| compound | space group | system | theory | remark | result |
|---|---|---|---|---|---|
| P at the coincidence interface of Ru(0001) with Si-terminated 3C-SiC(111) | - | substituting on the most compressed Ru site, one solute atom per 0.76 nm², matched at 4:3 surface cells, rotated by 30°, SiC strained by 1.4% and 1.4% | r2SCAN | not checked against measurements; an idealized interface, with no sites tried inside the SiC | segregation energy relative to a substitutional site in bulk Ru (negative = favorable segregation) -0.06 eV |
| clean Si(001)-(2×1) surface | - | reaction SiHCl3(g) → SiCl3* + H* (dissociative adsorption) at the two atoms of one dimer (bare Si and bare Si), slab model with a 2.36 nm² lateral cell | transition-state theory on r2SCAN+rVV10 | this method missed its lab check on barriers | log10 of the rate coefficient in s⁻¹ for crossing the barrier out of the adsorbed state at 800 °C 10.6; log10 of the rate coefficient in s⁻¹ for crossing the barrier out of the adsorbed state at 1000 °C 10.8 |
| CHC(O)CHC(C)O + O → CC(O)CHC(C)O + OH reaction with all species adsorbed on Mo(111) | - | - | r2SCAN+rVV10//rev-vdW-DF2 | not checked against measurements | ΔE_r (each adsorbed species calculated separately) 0.71 eV |
| corundum (Al₂O₃) | - | hydrogen-vacancy pair (Hᵢ–V(Al)), charge -1, spin 1/2, about C1 symmetry, nucleus: O with 3 Al at 1.78 to 1.86 Å and 1 H at 2.04 Å, 3.14 Å from the atom with the most spin | HSE06 | - | p-orbital spin population in the atom's PAW sphere 0.014 electrons |
| pristine TiN(100) | - | O atom (bonded to C; O-C 1.15 Å) of intact adsorbed W(CO)6, coverage 0.86 × 10¹⁴ cm⁻² | r2SCAN+rVV10 | - | height above the topmost non-hydrogen atom of the adsorbate-free surface 6.3 Å |
| gaseous VOBr⁺ | - | doublet, cation of: bromooxovanadium | ωB97X-D3(BJ) | - | harm. freq. (mode 1/3, ascending) 188 cm⁻¹; harm. freq. (mode 2/3, ascending) 418 cm⁻¹; harm. freq. (mode 3/3, ascending) 1213 cm⁻¹ |
| gaseous Co(NH2)⁻ | - | quartet, anion of: amidocobalt | ωB97X-D3(BJ) | - | Co–N distance 1.905 Å |
| gas-phase reaction SiCl3(NiPr2) → SiCl3(NHiPr) + propene | - | - | ωB97M(2)//PBE0-D3(BJ) | not checked against measurements | one-step enthalpy of the transition state relative to the reactants at 298 K 286.1 kJ mol⁻¹ |
| intermediate in the aqueous oxidation of the Si-Si bond of Si(BH3⁻)(SiH3)(OH)-SiH3 (a cluster model of silicon with boron) by HO2⁻ | - | 3 further explicit waters, etchant at 1 mol/L, multistep oxidation; at this point: with the bond whole | ωB97M-V/SMD//B3LYP-D4 | continuum solvation is poor at so high a charge | Wiberg index of the scissile Si–Si bond to the leaving group 0.92; intrinsic atomic orbital partial charge on the central silicon atom 0.62 e; partial charge on the leaving silicon from intrinsic atomic orbital analysis 0.40 e |
| rupture of the Si–N linkage of Si(NH₂)₂(OH)–N(SiH₃)₂ (a molecular model of silicon nitride) on reaction with the F⁻ ion in water | - | 3 additional explicit water molecules, 1 M etchant, associative mechanism | ωB97M-V/C-PCM//B3LYP-D4 | this method missed its lab check | free energy of the pre-reaction complex with respect to the isolated reactants at 25 °C 19.4 kJ mol⁻¹; ΔG‡(TS1) vs. separated reactants (Si–F formation, 25 °C) 49.7 kJ mol⁻¹; G(adduct intermediate) − G(separated reactants) at 25 °C 35.5 kJ mol⁻¹; ΔG_TS2 relative to the free reactants (Si-N breaking, T = 25 °C) 83.0 kJ mol⁻¹; product-complex free energy at 25 °C, referenced to the free reactants 15.7 kJ mol⁻¹ |
| wurtzite GaN with Lu on 16.7% of the cation sites | - | (0001) film at -2% biaxial strain, one quasi-random Ga40Lu8N48 cell, single domain | r2SCAN | not checked against measurements | C11 324 GPa; C12 153 GPa; C13 120 GPa; C33 334 GPa; C44 73 GPa |
| second transition state in the aqueous cleavage of the Si-O bond of Si(OSiH3)2F-OSiH3 (a cluster model of SiO2) by water (helped by H2PO4⁻) | - | 3 further explicit waters, etchant at 1 mol/L, associative path; at this point: H transfer | ωB97M-V/SMD//B3LYP-D4 | - | WBI(Si–O_leaving) 0.65; intrinsic atomic orbital partial charge on the central silicon atom 1.89 e; partial charge on the leaving oxygen from intrinsic atomic orbital analysis -0.99 e |
| interstitial H defect in the near-interface region of an amorphous HfO₂/monolayer WSe₂ stack | - | 0.4 Å into the monolayer WSe2 from interface 1, bonded to 1 O at charge +1, bonded to 1 Hf at charge -1 | HSE06+D3(BJ) | one site in one model; one charge is only metastable; its depth differs with its charge; this method missed its lab check; includes rebonding | vertical level above valence band of monolayer WSe2 (charge 0 to -1) 1.27 eV; E(q = -1, geometry of q = 0) − E(q = -1, relaxed geometry) 1.41 eV; ΔQ (0/-1) 5.9 amu^½ Å |
| CHCHC(O)CHC* on Ru(0001) | - | - | optB88-vdW//rev-vdW-DF2 | the same calculation in rev-vdW-DF2 missed its lab check | formation energy referenced to gas-phase CH₄, H₂O and H₂ 4.62 eV |
| cubic GaSb | F4̄3m | N on Sb's site at the intrinsic stacking fault on (111), in the q = 0 charge state | PBEsol on r2SCAN geometries | not checked against measurements | segregation energy at the site closest to the fault plane (negative = bound) 0.016 eV; segregation energy at the lowest-energy site near the fault (negative = bound) 0.001 eV |
| β-Si₃N₄ | P6₃/m | vacancy-germanium pair (V(N)–Ge(Si)), charge 0, spin 1/2, on the N site with 3 Si at a mean 1.73 Å, about Cs symmetry, nucleus: N with 3 Si at 1.71 to 1.72 Å, 4.69 Å from the atom with the most spin | PBEsol on HSE06 geometries | - | ¹⁴N isotropic hyperfine coupling constant 21.5 MHz; b(¹⁴N) in A∥ = a + 2b 4.08 MHz; ¹⁴N nuclear quadrupole coupling constant -1.91 MHz; spin-up minus spin-down electron count in the atom's Voronoi cell 0.082 electrons |
| Zn at an Ta site in a-Ta₅₀Si₂₀N₃₀ | - | mean value over the sites sampled | r2SCAN | not checked against measurements; a learned potential made the glass; some hops differ from the host atom's; sites were chosen for an easy hop of the host's atom | binding energy to a neighboring Ta vacancy (positive = attractive) 0.20 eV |
| reaction (Cp)* → cyclo[CCHCHCHCH]* + H* on Si-terminated C49-TiSi2(021) (axes a < c < b) | - | - | harmonic transition-state theory on RPBE//rev-vdW-DF2 | - | log10 of the forward rate constant in s⁻¹ at 200 °C 6.3; log10 of the forward rate constant in s⁻¹ at 300 °C 7.5; log10 of the forward rate constant in s⁻¹ at 400 °C 8.4; 300 °C reverse rate constant per site at unit coverages, log10(k/s⁻¹) 8.2 |
| Ir(C2H4) adsorbed on Ir(111) | - | - | RPBE//rev-vdW-DF2 | the same calculation in rev-vdW-DF2 missed its lab check | formation energy referenced to solid Ir and gas-phase CH₄ and H₂ 2.49 eV |
| initially bare amorphous-phase InGaZnO₄ with 1.7 × 10¹⁴ S atoms/cm² incorporated in place of O | - | periodic surface cell, 1.16 nm² in area | r2SCAN+rVV10 | one patch of a glass that a learned potential made | number of back bonds broken in the simulation cell 0.0 |
| SiO₂ (amorphous, Si-CH₃ coverage 4.1 nm⁻²) | - | O atom (in a molecule with no bond to the surface; bonded to C and Si; one of 4 alike) of intact adsorbed Si(OEt)4, coverage 0.69 × 10¹⁴ cm⁻² | PBEsol ΔSCF on r2SCAN+rVV10 geometries | not checked against measurements; one small patch, and a learned potential made the glass | ΔE_B(O 1s) relative to O bound to C and Si in gaseous Si(OC₂H₅)₄ -0.85 eV |
| cubic Rh | Fm3̄m | Br trapped at a vacancy, Br coordinated by 12 Rh | r2SCAN+rVV10 on rescaled r2SCAN geometries | not checked against measurements; the small cell strains the interstitial, raising its energy | binding energy E_b between the vacancy and the Br interstitial (zero-point vibrations omitted, positive if binding is favourable) 6.30 eV; E_b(Br–vacancy) for interstitial Br (positive = bound, incl. r²SCAN ZPE) 6.34 eV |
| bare RuAl(110) | - | Cl atom (in Cl2MoO2; bonded to Mo, and to Ru of the surface) of reacted MoO2Cl2 (split into Cl2MoO (on Al and Ru) and O (on Al and Ru)), coverage 1.00 per nm² | r2SCAN+rVV10 | other products may be lower | interatomic distance between bonded Cl and Mo atoms 2.37 Å; adsorbate–substrate bond distance d(Cl–Ru) 2.42 Å; height above the topmost non-hydrogen atom of the adsorbate-free surface 2.7 Å |
| O₂_Se substitutional complex in monolayer 1T-PtSe₂ without substrate | - | - | HSE06 | - | ground-state charge for electron chemical potential at midgap 0.00 e; only stable defect charge 0.00 e |
| gas-phase dissociative ionization e⁻ + Hf(OEt)2 → Hf(OEt) + OEt⁺ (rearranged) + 2 e⁻ | - | - | r2SCAN-D4//ωB97X-D3(BJ) | not checked against measurements | minimum energy thermochemically required for the reaction at 0 K 11.28 eV |
| polar orthorhombic (Pca21) HfO2 with La on 12.5% of the cation sites, Ce on 6.25% of the cation sites and compensating vacancies on 3.12% of the O sites | - | stress-free, one quasi-random Hf26La4Ce2O62 cell, uniform polarization reversal with the polar and spacer layers swapping roles | r2SCAN+rVV10 | this method missed its lab check; the polar phase is strongly distorted; real films switch at far lower fields | intrinsic E_c from the steepest slope of the path (forward) 9.3 MV/cm; intrinsic coercive field for backward switching, from the steepest slope of the energy path 7.2 MV/cm |
| stack of α-In2Se3 (fourfold side down), α-In2Se3 (fourfold side up) and α-In2Se3 (fourfold side down) (bottom to top) in AbBcA BcAaB AbBcA stacking | - | stacking listed bottom to top, anions in uppercase | HSE06 on r2SCAN+rVV10 geometries | not checked against measurements | change in average atomic-site electrostatic potential from layer 1 to layer 2 (numbered from the bottom up) 6.4 mV; change in average atomic-site electrostatic potential from layer 2 to layer 3 (numbered from the bottom up) -12.5 mV |
| a-Si₂N₂O surface with 1.7 NH₂ nm⁻², 3.4 OH nm⁻² and 3.4 NH nm⁻² | - | reaction O-[C3H9Si]* + HfCl4 → O-HfCl3* + [C3H9Si]Cl at a full inhibitor layer of (dimethylamino)trimethylsilane (bound by SiMe3(NMe2) + H* → SiC3H9* + C2H7N; 2.5 per nm²), 1.18 nm² of surface per supercell | optB88-vdW//r2SCAN+rVV10 | not checked against measurements; its edge-sharing tetrahedra may be unusually reactive; one patch of a glass that a learned potential made; the slab has a lower form | transition-state energy referenced to the reactants at infinite separation 1.36 eV; transition-state energy relative to the adsorbed state 1.92 eV; reaction energy from the separated reactants to the adsorbed products 0.22 eV; ΔE_rxn (separated reactants → separated products) 0.94 eV |
| the gas-phase dissociative electron attachment e⁻ + GeClBr2 → GeBr2⁻ + Cl | - | - | r2SCAN-D4//ωB97X-D3(BJ) | not checked against measurements | minimum energy thermochemically required for the reaction at 0 K 0.52 eV |
| RuO₄ + Si₂H₆ → RuO₂(SiH₃O)₂ (addition, gas phase) | - | - | ωB97M-V on a saddle from the learned potential OrbMol-v2 | not checked against measurements; DFT didn't confirm this saddle | electronic energy of the singlet transition state relative to the separated reactants 72.4 kJ mol⁻¹ |
| dissociative electron attachment to gas-phase TeOBr yielding O⁻ and TeBr | - | - | ωB97M-V//ωB97X-D3(BJ) | not checked against measurements | minimum energy thermochemically required for the reaction at 0 K 1.91 eV |
| gas-phase reaction Si2H6 → SiH3SiH2 + H | - | - | RPBE//PBE0-D3(BJ) | not checked against measurements | 298 K enthalpy of reaction 343.0 kJ mol⁻¹ |